Calculated properties

Formula	System	Method	Result
gaseous [AlCl2(OH)]2	-	PBE0-D3(BJ)	R(Al-Cl), central atom-ligand 2.087 Å; R(Al-O), central atom-ligand 1.828 Å; IAO charge on the central Al 1.17 e; QTAIM charge on the central Al 2.49 e; d(M···M), M = central atom 2.773 Å
the gas-phase insertion AlCl3 + SiF2 → Al(SiClF2)Cl2	-	ωB97X-D3(BJ)	Al···Cl distance for the cleaved bond in the product 3.66 Å; Mayer bond order of the broken Al-Cl bond in the product 0.05; r(Al–Si) for the bond formed in the product 2.42 Å; MBO(Al–Si) for the new bond in the product 0.90; r(Si–Cl) for the bond formed in the product 2.04 Å; MBO(Si–Cl) for the new bond in the product 1.19
product-side complex on the gas-phase ligand-exchange pathway from HfCl₄ + Al(C₂H₅)₃ to Hf(C₂H₅)Cl₃ + Al(C₂H₅)₂Cl	singlet spin state	ωB97X-D3(BJ)	distance between the Al and Cl atoms that become bonded in the reaction 2.29 Å; MBO(Al–Cl) for the bond formed during the reaction 0.62
the reactant complex of the gas-phase ligand exchange InCl3 + AlH(CH3)2 → InHCl2 + Al(CH3)2Cl	singlet	ωB97X-D3(BJ)	distance between the Al and Cl atoms that become bonded in the reaction 2.28 Å; MBO(Al–Cl) for the bond formed during the reaction 0.70
reactant complex (RC) for the ligand-exchange reaction VOCl₃ + Al(CH₃)₃ → VO(CH₃)Cl₂ + Al(CH₃)₂Cl in the gas phase	singlet spin state	ωB97X-D3(BJ)	distance between the Al and Cl atoms that become bonded in the reaction 3.66 Å; MBO(Al–Cl) for the bond formed during the reaction 0.00
gaseous AlCl2(OEt)⁺	doublet, cation of: dichloro(ethoxo)aluminium	ωB97X-D3(BJ)	centre-to-ligand Al–Cl distance 2.027 Å; Al–O distance 1.831 Å; ∠Cl–Al–Cl 140 deg; chlorine–aluminum–oxygen angle 110 deg
gas-phase reaction Al(CH₃)₂Cl + H₂O₂ → Al(CH₃)₂(OOH) + HCl	-	ωB97X-D3(BJ)	d(Al-Cl) for the reacting bond of reactant 1 2.11 Å; BO_Mayer(Al–Cl) of the reacting bond in reactant 1 1.14; Al partial charge in the first reactant (Hirshfeld scheme) 0.58 e; length of the hydrogen–oxygen bond that reacts in the second reactant 0.97 Å; BO_Mayer(H–O) of the reacting bond in reactant 2 0.98
gaseous AlCl2(OiPr)	name: dichloro(isopropoxo)aluminium	ωB97X-D3(BJ)	centre-to-ligand Al–Cl distance 2.082 Å; Al–O distance 1.666 Å; ∠Cl–Al–Cl 118 deg; narrowest Cl–Al–O angle 119 deg; widest angle at aluminum between Al–Cl and Al–O bonds 123 deg
product-side complex on the gas-phase ligand-exchange pathway from BCl₃ + AlI₃ to BCl₂I + AlClI₂	singlet spin state	ωB97X-D3(BJ)	distance between the Al and Cl atoms that become bonded in the reaction 2.10 Å; MBO(Al–Cl) for the bond formed during the reaction 1.19
insertion reaction Al(CH₃)₂Cl + SiF₂ → Al(SiClF₂)(CH₃)₂ in the gas phase	-	ωB97X-D3(BJ)	Al···Cl distance for the cleaved bond in the product 3.69 Å; Mayer bond order of the broken Al-Cl bond in the product 0.05; r(Al–Si) for the bond formed in the product 2.45 Å; MBO(Al–Si) for the new bond in the product 0.84; r(Si–Cl) for the bond formed in the product 2.06 Å; MBO(Si–Cl) for the new bond in the product 1.13
ligand-exchange intermediate for BCl₃(g) + AlI₃(g) → BCl₂I(g) + AlClI₂(g)	singlet, with both the reactant and the product bonds	ωB97X-D3(BJ)	distance between the Al and Cl atoms that become bonded in the reaction 2.28 Å; MBO(Al–Cl) for the bond formed during the reaction 0.68
the gas-phase ligand exchange Al(CH3)2Cl + Si2H6 → AlH(CH3)2 + SiH3SiH2Cl	-	ωB97X-D3(BJ)	d(Al-Cl) for the reacting bond of reactant 1 2.11 Å; BO_Mayer(Al–Cl) of the reacting bond in reactant 1 1.14; Al partial charge in the first reactant (Hirshfeld scheme) 0.58 e; length of the silicon–hydrogen bond that reacts in the second reactant 1.49 Å; BO_Mayer(Si–H) of the reacting bond in reactant 2 0.95; Hirshfeld charge q(Si) at the reaction centre of the second reactant 0.2 e